{"compound": "CaZnAgIn", "space_group": "No. 216", "method": "DFT-r2SCAN", "density ρ [g cm⁻³]": 6.527, "mean nearest-neighbour distance [Å]": 3.004, "lattice parameter a [Å]": 6.938, "average distance from the Zn site to its 8 nearest neighbors [Å]": 3.004}
{"compound": "GeO", "space_group": "No. 11", "method": "rVV10", "density ρ [g cm⁻³]": 4.513, "mean nearest-neighbour distance [Å]": 1.997, "lattice parameter a [Å]": 3.576, "b lattice parameter [Å]": 3.194, "lattice parameter c [Å]": 5.713, "conventional unit-cell parameter β [°]": 92.07}